Simulation summary

## Y2ScGa9 [P4/mmm]
HSEsol results
electronic density of states near the Fermi level (within about 0.4 eV): 0.317 states/eV per atom

## ordered InSe0.5S0.5 [Imm2], 2D form, 1-layer
PET-OMAD-S+D3(BJ) (machine-learned potential) results
formation energy per atom: -0.4 eV atom⁻¹

## TeAsI [C2/m], Se-for-As substitution, 1 in every 12 substituted
r²SCAN+D3(BJ) results
remark: doubtful
ΔE_sub: 0.9 eV

## Hg2Zn4STe5 [Cm], neutral missing Hg atom (next to 1 S and 3 Te), 36-atom supercell, referenced to the pure elements
PET-MAD-S 1.6 (machine-learned potential) results
defect formation enthalpy ΔH_f: 1.4 eV

## ScTiO(110) slab [P4/nmm], d_slab = 4.4 Å
DFT-HSE06 results
remark: doubtful: it includes the strain energy of another functional's geometry
surface formation energy: 1.3 J/m²

## Cd2SnO4 (cadmium orthostannate) [C2/m], neutral missing Cd atom, 28-atom supercell, referenced to the pure elements
BLYP results
remark: doubtful: it includes the strain energy of another functional's geometry
defect formation enthalpy ΔH_f: 4.2 eV

## AgCu9 [P4/m]
DFT-r2SCAN results
length of lattice vector a: 5.777 angstrom
unit cell dimension c: 3.609 angstrom
mass per unit volume: 9.371 g/cc
mean distance to the closest neighbouring atom: 2.508 angstrom
closest atom–atom distance: 2.492 angstrom

## SrNb2O6 [P-31m]
DFT-PBEsol results
isotropic shear modulus μ (Hill approximation): 42.50 GPa
isotropic Young's modulus in the Voigt–Reuss–Hill (VRH) scheme: 111.8 GPa
C11: 233.5 GPa
C12: 128.0 GPa
C13: 54.64 GPa
C33: 96.77 GPa

## LaPdAuSn2(010) slab [P21/m], d_slab = 4.6 Å
DFT-PBEsol results
work function: 4.2 eV

## ordered PbHf0.75Ti0.25O3 [Pm], Sb-for-Pb substitution (site 3 of 3), 1 in every 8 substituted
DFT-HSE06 results
computed max. energy gap near E_F: 2.315 eV
computed highest occupied to lowest unoccupied eigenvalue gap: 1.577 eV
net spin magnetization integrated over the cell: 1 μB
maximum site-projected spin moment: 0.744 μB

## BaV2O6 (barium metavanadate) [P21/c], (010) facet, d_slab = 10.6 Å
HSEsol results
E_vac − E_VBM: 7.5 eV

## Pb3Sn3S2Se4 [P-3m1]
PET-OMAD-S (machine-learned potential) results
remark: without LO-TO splitting
highest optical phonon frequency at Γ: 209 1/cm

## RaWF6(11-20) slab [R-3m], d_slab = 11.4 Å
r²SCAN+SOC results
E_vac − E_VBM: 3.6 eV

## Pt3PdNi4 [P4mm]
OFR2 results
electronic density of states near the Fermi level (within about 0.4 eV): 1.326 states/eV per atom
near-E_F spin polarization: -41.60 %
maximum site-projected spin moment: 0.840 μB

## Ir2Ni(001) slab [I4/mmm], d_slab = 5.4 Å
DFT-PBEsol results
work function: 5.7 eV

## CoPd2Ge7Sb [P1]
DFT-PBEsol results
formation energy per atom: -0.1 eV atom⁻¹

## NbTeSeI2 [C2/m], sheet, 1 layer
rev-vdW-DF2 results
EA: 4.0 eV

## ZnCd5Se3S3 [Pm]
DFT-PBEsol results
effective mass of electrons: 0.08 m_e

## Mg3La4Co2 [P2/m], neutral missing Mg atom (10-fold site), 36-atom supercell, referenced to the pure elements
DFT-r2SCAN results
defect formation enthalpy ΔH_f: 1.2 eV

## Ti2RuB2 [P4/mbm], (100) surface, 8.7 Å film
mBEEF results
computed band gap E_g: 0.0 eV

## Ti3AlC [R-3m], Se-for-C substitution, 1 in every 7 substituted
DFT-r2SCAN results
electronic density of states near the Fermi level (within about 0.4 eV): 0.786 states/eV per atom

## MgPb3Se2Te2 [R3m]
OFR2 results
computed max. energy gap near E_F: 0.726 eV
computed highest occupied to lowest unoccupied eigenvalue gap: 0.726 eV

## RuPd7 [Fm-3m], neutral interstitial O, 32-site supercell
HLE17 results
electronic density of states near the Fermi level (within about 0.4 eV): 1.531 states/eV per atom

## μ-phase Ta7Ni6
EAM (force field) results
bulk modulus B_0: 149 GPa